| crystal | case | method | remark | result |
|---|---|---|---|---|
| zinc-blende gallium phosphide | Ti$_{\mathrm{Ga}}$ defect, charge state +1 | HSE06 hybrid DFT | from a small supercell, whose images affect the defect strongly | distance from Ti to P (the 4 nearest P) 2.39 Å; stretching force constant between Ti and P (the 4 nearest P) 8.2 eV/Å² |
| wurtzite Al0.67Sc0.33N with Zn on 2.08% of the cation sites and Hf on 2.08% of the cation sites | stress-free, one quasi-random Al30Sc16HfZnN48 cell, single domain | r²SCAN+rVV10 | this method missed its lab check | piezoelectric constant d33 24.8 pm/V; piezoelectric constant d31 -8.9 pm/V; piezoelectric constant d15 -2.4 pm/V; piezoelectric constant d33,f of a clamped film (along c) 13.02 pm/V |
| a-InGaZnO (In:Ga:Zn = 1:1:4) | Ga atom (bonded to 4 O; 3.77 Å from the defect) at interstitial H (charge +1; as a hydroxyl; nearest metals Zn at 2.5 Å, Zn at 2.5 Å, In at 2.6 Å, Zn at 2.7 Å and In at 2.7 Å) | r2SCAN meta-GGA | such values missed their lab check; a learned potential made the glass; includes a lasting rearrangement of the glass | quadrupole coupling C_Q of ⁷¹Ga 15.8 MHz; field-gradient asymmetry η 0.87 |
| gas-phase W(CO)$_{5}$ + HCl → WHCl(CO)$_{5}$ oxidative addition transition state | reaction path with 2S+1 = 1 | ωB97X-D3(BJ) | - | Cl-H distance (breaking bond) 1.66 Å; Cl-H Mayer bond order (breaking bond) 0.36; W-Cl distance (forming bond) 2.57 Å; W-Cl Mayer bond order (forming bond) 0.59; W-H distance (forming bond) 1.80 Å; W-H Mayer bond order (forming bond) 0.45 |